Simulation summary

r²SCAN+rVV10 run on La2CdSi2 (P4/mbm) finished: formation energy = -0.71 eV/atom
r2SCAN run on Sc₅As₄S (Immm), (105) surface plane finished: surface energy = 0.70 J/m2
r2SCAN run on TmCo₂Ga₃ (Cmcm) finished: ratio of the second-greatest to the greatest of the three principal plasma energies = 0.93, share of sunlight that a flat surface absorbs = 46 %, transmittance of daylight through a film 10 nm thick = 32 %, plasmonic quality −ε1/ε2 at 633 nm = 0.02, reflectance at 633 nm = 49 %, contrast of the reflectance between polarisations at 633 nm = 19 points
r²SCAN+rVV10 run on ordered Mg₀.₂₅Hg₀.₂₅Zn₀.₅Te (I-42m) finished: lattice thermal conductivity in its best direction at 300 K by the Boltzmann equation in r2SCAN = 2.38 W/(m K)
r2SCAN run on Li₄SrAl (P6/mmm) finished: volume = 23.9 Å³/atom
r2SCAN run on Mg₂InGe₂ (P4/mbm) finished: formation energy = -0.03 eV/atom
r2SCAN run on Zn₆VO₄(PO₄)₃ (P1) finished: volume = 12.5 Å³/atom
r2SCAN run on Cu2CdIn2S5 (Cm), temperature: 300 finished: lattice thermal conductivity in its best direction at 300 K by the Boltzmann equation in r2SCAN = 6.61 W/(m K), mean lattice thermal conductivity with one isotope of each element at 300 K by the Boltzmann equation in r2SCAN = 6.03 W/(m K), share of the heat-carrying phonons' scattering that is by four-phonon collisions at 300 K by the Boltzmann equation in r2SCAN = 21.3 %, free path beyond which half of the heat is carried at 300 K by the Boltzmann equation in r2SCAN = 150.1 nm, lattice thermal conductivity along a at 300 K by the Boltzmann equation in r2SCAN = 5.84 W/(m K), lattice thermal conductivity along b at 300 K by the Boltzmann equation in r2SCAN = 6.61 W/(m K)
r²SCAN+U run on Ni₂GeO₄ (nickel orthogermanate) (Pnma) finished: volume = 10.7 Å³/atom
HSE06 run on CaAs₂P (P-1) finished: formation energy = -0.64 eV/atom
r2SCAN run on K₂Mg₂Si₂O₇ (P-31m), (10-12) surface plane finished: surface energy = 1.07 J/m2
OFR2 run on Ag5Ga (C2/m) finished: formation energy = -0.01 eV/atom
r2SCAN run on SrMg₅In₂ (Immm) finished: magnetic moment = 0.00 μB/atom
r²SCAN, without spin-orbit coupling run on GeIBr (R-3m) finished: electron effective mass = 0.39 m_e
Meep, on r²SCAN+U with the gap of HSE06 run on olivine-type CaCoGeO₄ finished: wire-grid extinction ratio at 193 nm = 9.5 dB, wire-grid transmittance at 193 nm = 57 %
Boltzmann equation in PET-MAD, on a structure that the potential relaxed and DFT didn't run on BaZrTe₃ (Pnma), temperature: 300, grain: 20 finished: share of the lattice thermal conductivity that is tunnelling between modes at 300 K by the Boltzmann equation in a learned potential = 11.82 %, share of the heat-carrying phonons' scattering that is by four-phonon collisions at 300 K by the Boltzmann equation in a learned potential = 6.9 %, free path beyond which half of the heat is carried at 300 K by the Boltzmann equation in a learned potential = 13.4 nm, lattice thermal conductivity along a at 300 K by the Boltzmann equation in a learned potential = 0.90 W/(m K), lattice thermal conductivity along b at 300 K by the Boltzmann equation in a learned potential = 1.83 W/(m K), lattice thermal conductivity along c at 300 K by the Boltzmann equation in a learned potential = 0.74 W/(m K)